First-principles data

## HfZrO₄ (HZO) in Pc, complex of interstitial O and a Ta-on-Hf substitution, polar orthorhombic phase, Hf and Zr in alternate (001) planes, charge -2, spin 1/2, about C1 symmetry, nucleus: Ta with 8 O at 2.00 to 2.65 Å, part of the defect and with the most spin
PBEsol on HSE06 geometries results
remark: transition-metal guests' couplings missed their lab check; much of the isotropic part may be the PAW potential's error; the PAW potential made test molecules' isotropic parts too large; the orbital term is left out, and may be large; the isotropic part lacks core polarization
isotropic ¹⁸¹Ta hyperfine coupling a: -193 MHz

## monoclinic hafnium oxide in P2₁/c, complex of a Ta-on-Hf substitution and a C-on-O substitution, charge +2, spin 1/2, on the O site with 3 Hf at a mean 2.08 Å, about C1 symmetry, nucleus: Ta with 6 O at 1.98 to 2.19 Å and 1 C at 2.05 Å, part of the defect, 2.05 Å from the atom with the most spin
DD-PBE0 on HSE06 geometries results
remark: transition-metal guests' couplings missed their lab check; much of the isotropic part may be the PAW potential's error; the PAW potential made test molecules' isotropic parts too large; the orbital term is left out, and may be large; the isotropic part lacks core polarization
isotropic ¹⁸¹Ta hyperfine coupling a: -11.2 MHz